Computed values

Q: What does PBEsol give for a (11$\bar{2}$0) slab of trigonal GaBNSb (P3m1, #156) (5.2 Å film)?
A: The work function is 4.60 eV.

Q: What does rev-vdW-DF2 give for a sheet of FeNbO2Se2 (P2/m) (2 layers)?
A: The work function is 5.51 eV.